When one impact of a neutral 25 eV H atom on a-SiO₂ surface model carrying 1.4 free OH per square nanometre (θ = 0° from the surface normal, impact parameter b = 0.34 Å (O, depth 0.6 Å) and 1.46 Å (Si, depth 1.2 Å), T_slab = 0 K, depth = 0 at the topmost host atom, negative above) is calculated with r²SCAN molecular dynamics (remark: the slab is thin for this impact; one trajectory, not a mean; a learned potential made the glass), the projectile depth after 0.1 fs is -2.16 Å, the projectile depth after 1 fs is -1.53 Å, the projectile depth after 2 fs is -0.91 Å, the projectile depth after 2.9 fs is -0.28 Å, the projectile depth after 3.8 fs is 0.24 Å and the projectile depth after 4.1 fs is 0.33 Å.
When one impact of a neutral 25 eV Ar atom on GaN(0001), with three Cl for every four top Ga atoms (incident along the normal, on a line that passes 1.42 Å from Cl 1.8 Å above the top and 0.16 Å from Ga 0.1 Å below the top, slab at 0 K, depths below the host's highest atom, negative above it) is calculated with r²SCAN molecular dynamics (remark: one trajectory, not a mean), the projectile depth after 42.8 fs is -1.49 Å, the projectile depth after 49.3 fs is -1.19 Å, the projectile depth after 81.9 fs is -1.36 Å, the projectile depth after 118.4 fs is -2.67 Å, the projectile depth after 152.1 fs is -3.97 Å and the projectile depth after 185.8 fs is -5.32 Å.